Computed values

| Formula | Space group | System | Method | Remark | Compression modulus [GPa] |
|---|---|---|---|---|---|
| tetragonal intermetallic CaAgBi₂ | P4/nmm | - | PBEsol | - | 51 |
| tetragonal intermetallic Mn₄Fe₄Ni | I4/mmm | - | MACE-MPA-0 (machine-learned potential) | - | 90 |
| tetragonal intermetallic Zr₅Zn₄Al | P4/mmm | - | HSE06 | doubtful: it relaxed to a cell whose proportions differ from the given one's by over 8% | 111 |
| rhombohedral beryllium cadmium selenide BeCd₆Se₇ | R3 | - | r2SCAN | - | 55 |
| tetragonal zirconium niobium vanadium nitride ZrNbV₂N₄ | P4/mmm | - | PET-OMat-S (machine-learned potential) | - | 256 |
| MgSc2Ru | P4/mmm | - | vdW-DF3-opt2 | - | 70 |
| Au4Pt3 | Imm2 | - | PET-OMat-S (machine-learned potential) | - | 175 |
| hexagonal Ti₄InC₂O | P-6m2 | - | HISS | - | 191 |
| tetragonal Sc₂MnIr₂NiAl₂ | P-4m2 | - | PET-OMat-S (machine-learned potential) | - | 135 |
| rhombohedral iron tin silicide Fe₆SnSi | R-3m | - | SevenNet-l3i5 (machine-learned potential) | - | 158 |
| tetragonal copper indium gallium selenide CuInGa₄Se₈ | P-42m | - | PBEsol | - | 43 |
| TaRh2 | Immm | on the lattice of TaPd2 | PBEsol | - | 230 |
| cubic zirconium aluminum tin carbide Zr₆AlSnC₂ | Fm-3m | - | MACE-MPA-0 (machine-learned potential) | - | 130 |
| orthorhombic calcium copper oxide CaCu₃O₄ | Cmmm | - | MACE-MPA-0 (machine-learned potential) | - | 97 |
| tetragonal Rb₂GeBr₂I₂ | I4/mmm | - | r2SCAN | - | 16 |
| UAl3 | Pm-3m | - | r2SCAN | - | 91 |